{"compound": "4H-SiC", "space_group": "P63mc", "system": "interstitial F next to interstitial F, 4H polytype, charge -1, spin 1/2, about Cs symmetry, nucleus: Si with 4 C at 1.89 Å, 3.04 Å from the atom with the most spin", "method": "hybrid DFT (HSE06)", "remark": "this charge is never the stable one; the isotropic part lacks core polarization", "isotropic ²⁹Si hyperfine coupling a [MHz]": -14.1, "axial ²⁹Si hyperfine coupling b (A∥ = a + 2b) [MHz]": -0.79}